Calculations on a (10-10)-oriented surface of hexagonal Ti2Si (P-62m, no. 189) (17.7 Å slab) with HSE06 yield a work function of 3.87 eV.

Calculations on the (100) surface of Nb2Fe (I4/mcm) (6.0 Å film) with PBEsol+SOC yield a work function of 4.20 eV.

Calculations on a (11-20)-oriented surface of hexagonal HfAgZn (P-6m2, no. 187) (11.3 Å slab) with HSE06 yield a work function of 4.45 eV.

With rev-vdW-DF2, we obtain for a (001)-oriented surface of monoclinic Au5Ag2 (C2/c, no. 15) (3.7 Å slab) a work function of 5.00 eV.

With HSE06, we obtain for a (10-10)-oriented surface of hexagonal TaWGe (P-62m, no. 189) (12.2 Å slab) a work function of 4.62 eV.

Calculations on a (11-20)-oriented surface of rhombohedral CoPt2Ni (R-3m, no. 166) (12.0 Å slab) with PBEsol yield a work function of 4.99 eV.

With r2SCAN+rVV10, we obtain for a (0001)-oriented surface of rhombohedral PtNi2Sn4 (R-3m, no. 166) (8.9 Å slab) a work function of 3.98 eV.

Calculations on a thin (110)-oriented layer of ruthenium diboride (approximately 7 Å thick) with PBEsol yield a work function of 5.41 eV.

With optB88-vdW, we obtain for a (110)-oriented surface of tetragonal PtAuAgZn (P4mm, no. 99) (6.1 Å slab) a work function of 4.92 eV.

Calculations on a (11-20)-oriented surface of rhombohedral HfZrAsP (R3m, no. 160) (7.3 Å slab) with LDA yield a work function of 4.24 eV.

With r²SCAN, we obtain for a (001)-oriented surface of tetragonal Ir5Rh4 (I4/mmm, no. 139) (7.6 Å slab) a work function of 5.43 eV.

With HSE12s, we obtain for a (001)-oriented surface of orthorhombic Hf2CrN3 (Immm, no. 71) (9.2 Å slab) a work function of 3.74 eV.